Simulation summary

Calculations on 2H-SiC in P63mc (started as wurtzite) with GFN1-xTB (tight binding) yield a shear modulus (Hill average) of 132.9 GPa, a Young's modulus (Hill average) of 327.2 GPa, an elastic constant C11 of 396.6 GPa, an elastic constant C12 of 121.8 GPa and an elastic constant C13 of 80.01 GPa. When SiC (phase not stated) is measured, the shear modulus is 179 GPa (ceramic, armour-grade tile, density 3.152 g/cm3, ultrasonic) and the Young's modulus is 450 GPa (bulk form).

With MACE-MPA-0 (machine-learned potential), we obtain for Cu (copper) a shear modulus (Hill average) of 45.76 GPa, a Young's modulus (Hill average) of 122.9 GPa, an elastic constant C11 of 157.6 GPa, an elastic constant C12 of 117.4 GPa, an elastic constant C44 of 78.57 GPa and a Poisson's ratio (Hill average) of 0.343. Measurements on it find a shear modulus of 44 GPa (approximate value), a Young's modulus of 125 GPa (fcc, 298 K), a C11 of 170 GPa (fcc, single crystal, 298 K), a C12 of 121.4 GPa (cubic, single crystal, 298 K), a C44 of 75.4 GPa (single crystal, 298 K, adiabatic) and a Poisson's ratio of 0.33 (fcc, approximate).

With MACE-MPA-0 (machine-learned potential), we obtain for GaInSc2S6 in R3 a shear modulus (Hill average) of 27.51 GPa, a Young's modulus (Hill average) of 74.04 GPa, an elastic constant C11 of 123.2 GPa, an elastic constant C12 of 70.23 GPa, an elastic constant C13 of 53.90 GPa and an elastic constant C33 of 119.0 GPa.

With MACE-MPA-0 (machine-learned potential), we obtain for In2GaAlSe6 in Cm a shear modulus (Hill average) of 7.04 GPa, a Young's modulus (Hill average) of 18.25 GPa, a Poisson's ratio (Hill average) of 0.296, a longitudinal speed of sound in a polycrystal of 2.327 km/s, a transverse speed of sound in a polycrystal of 1.252 km/s and an elastic Debye temperature of 134.6 K.

Calculations on rock-salt lanthanum monotelluride in Fm-3m with MACE-MPA-0 (machine-learned potential) yield a shear modulus (Hill average) of 23.75 GPa, a Young's modulus (Hill average) of 62.30 GPa, an elastic constant C11 of 139.7 GPa, an elastic constant C12 of 12.83 GPa, an elastic constant C44 of 10.53 GPa and a Poisson's ratio (Hill average) of 0.312.

Calculations on Cd4N in Pm-3m with PET-OMat-S (machine-learned potential) yield a shear modulus (Hill average) of 9.97 GPa, a Young's modulus (Hill average) of 28.29 GPa, an elastic constant C11 of 70.14 GPa, an elastic constant C12 of 51.75 GPa, an elastic constant C44 of 10.53 GPa and a Poisson's ratio (Hill average) of 0.418.

With PET-MAD-S 1.6 (machine-learned potential), we obtain for In2Ga3AlSb6 in P3m1 a shear modulus (Hill average) of 25.42 GPa, a Young's modulus (Hill average) of 64.45 GPa, an elastic constant C11 of 83.13 GPa, an elastic constant C12 of 30.55 GPa, an elastic constant C13 of 22.46 GPa and an elastic constant C33 of 98.68 GPa.

With PET-OMAD-S (machine-learned potential), we obtain for CdGaCu in Pmmm a shear modulus (Hill average) of 29.92 GPa, a Young's modulus (Hill average) of 79.59 GPa, a Poisson's ratio (Hill average) of 0.330, a longitudinal speed of sound in a polycrystal of 3.901 km/s, a transverse speed of sound in a polycrystal of 1.966 km/s and an elastic Debye temperature of 252.5 K.

With MACE-MPA-0 (machine-learned potential), we obtain for Sn2SiGeO8 in Pmmn a shear modulus (Hill average) of 99.45 GPa, a Young's modulus (Hill average) of 254.4 GPa, a highest zone-centre vibration of the computed cell of 799.0 cm⁻¹, an energy relative to the Imm2 order of -0.799 meV/atom, a Poisson's ratio (Hill average) of 0.279 and a longitudinal speed of sound in a polycrystal of 7.339 km/s.

With GFN1-xTB (tight binding), we obtain for Ga2PAs in P3m1 (on the lattice of In2PAs) a shear modulus (Hill average) of 26.13 GPa, a Young's modulus (Hill average) of 59.68 GPa, an elastic constant C11 of 65.94 GPa, an elastic constant C12 of 12.32 GPa, an elastic constant C13 of 6.75 GPa and an elastic constant C33 of 66.53 GPa.

Calculations on PbSi5N8 in I-4 with PET-OMat-S (machine-learned potential) yield a shear modulus (Hill average) of 111.6 GPa, a Young's modulus (Hill average) of 285.0 GPa, an elastic constant C11 of 321.2 GPa, an elastic constant C12 of 153.7 GPa, an elastic constant C13 of 165.6 GPa and an elastic constant C33 of 306.8 GPa.

With SevenNet-0+D3(BJ) (machine-learned potential), we obtain for Al4Sb3Bi in P-4m2 (at the lattice parameters of Ga4Sb3Bi) a shear modulus (Hill average) of 16.33 GPa, a Young's modulus (Hill average) of 44.63 GPa, an elastic constant C11 of 79.07 GPa, an elastic constant C12 of 40.06 GPa, an elastic constant C13 of 47.50 GPa and an elastic constant C33 of 72.50 GPa.

With MACE-MPA-0 (machine-learned potential), we obtain for TiGeSi2O8 in Imm2 a shear modulus (Hill average) of 152.5 GPa, a Young's modulus (Hill average) of 377.3 GPa, a Poisson's ratio (Hill average) of 0.237, a longitudinal speed of sound in a polycrystal of 9.770 km/s, a transverse speed of sound in a polycrystal of 5.735 km/s and an elastic Debye temperature of 906.8 K.

With PET-OMat-S (machine-learned potential), we obtain for Sc2AlN3 in Imm2 a shear modulus (Hill average) of 58.57 GPa, a Young's modulus (Hill average) of 155.5 GPa, a Poisson's ratio (Hill average) of 0.327, a longitudinal speed of sound in a polycrystal of 8.287 km/s, a transverse speed of sound in a polycrystal of 4.200 km/s and an elastic Debye temperature of 592.4 K.

Calculations on CoIrSi4 in P4/mmm with SevenNet-l3i5 (machine-learned potential) (remark: doubtful: it relaxed to a cell whose proportions differ from the given one's by over 8%) yield a shear modulus (Hill average) of 32.70 GPa, a Young's modulus (Hill average) of 91.84 GPa, an elastic constant C11 of 172.5 GPa, an elastic constant C12 of 147.4 GPa, an elastic constant C13 of 150.2 GPa and an elastic constant C33 of 214.9 GPa.

With PBE+D3(BJ), we obtain for β-gallium selenide in P63/mmc (initialized in the P63/mmc phase) a shear modulus (Hill average) of 18.78 GPa, a Young's modulus (Hill average) of 46.83 GPa and an energy relative to the R3m structure of 1.01 meV/atom.

Calculations on hexagonal diamond Si in P63/mmc with GFN1-xTB (tight binding) yield a shear modulus (Hill average) of 44.86 GPa, a Young's modulus (Hill average) of 114.0 GPa, an elastic constant C11 of 150.9 GPa, an elastic constant C12 of 53.32 GPa and an elastic constant C13 of 41.73 GPa. Measurements on Si (Fd-3m) find a shear modulus of 64.1 GPa and a Young's modulus of 169 GPa (single crystal, bulk crystal).

Calculations on IrSi (iridium monosilicide) in P213 with MACE-MPA-0 (machine-learned potential) yield a shear modulus (Hill average) of 116.6 GPa, a Young's modulus (Hill average) of 307.9 GPa, an elastic constant C11 of 429.0 GPa, an elastic constant C12 of 213.6 GPa, an elastic constant C44 of 122.9 GPa and a Poisson's ratio (Hill average) of 0.320.

With EAM (force field), we obtain for Al2Co in P-3m1 (remark: doubtful: it relaxed to a cell whose proportions differ from the given one's by over 8%) a shear modulus (Hill average) of 43.67 GPa, a Young's modulus (Hill average) of 113.4 GPa, an elastic constant C11 of 156.2 GPa, an elastic constant C12 of 65.09 GPa, an elastic constant C13 of 57.72 GPa and an elastic constant C33 of 168.7 GPa.

Calculations on Al5P4As in I-4 with PET-OMat-S+D3(BJ) (machine-learned potential) yield a shear modulus (Hill average) of 45.28 GPa, a Young's modulus (Hill average) of 115.3 GPa, an elastic constant C11 of 135.8 GPa, an elastic constant C12 of 54.13 GPa, an elastic constant C13 of 64.75 GPa and an elastic constant C33 of 125.5 GPa.

Calculations on TaNbP2 in C2 with PET-OMat-S (machine-learned potential) yield a shear modulus (Hill average) of 111.7 GPa, a Young's modulus (Hill average) of 282.0 GPa, a Poisson's ratio (Hill average) of 0.262, a longitudinal speed of sound in a polycrystal of 6.312 km/s, a transverse speed of sound in a polycrystal of 3.585 km/s and an elastic Debye temperature of 470.6 K.

Calculations on Ga2InSb3 in P3m1 with PET-OMat-S (machine-learned potential) yield a shear modulus (Hill average) of 22.44 GPa, a Young's modulus (Hill average) of 56.71 GPa, an elastic constant C11 of 71.30 GPa, an elastic constant C12 of 28.63 GPa, an elastic constant C13 of 18.10 GPa and an elastic constant C33 of 87.71 GPa.

With PET-MAD-S 1.6 (machine-learned potential), we obtain for C5Ge3Si2 in Cm a shear modulus (Hill average) of 151.7 GPa and a Young's modulus (Hill average) of 357.4 GPa.

Calculations on Hf3N4 in Fd-3m with SevenNet-l3i5+D3(BJ) (machine-learned potential) yield a shear modulus (Hill average) of 63.98 GPa, a Young's modulus (Hill average) of 173.0 GPa, an elastic constant C11 of 248.4 GPa, an elastic constant C12 of 167.5 GPa and an elastic constant C44 of 86.97 GPa.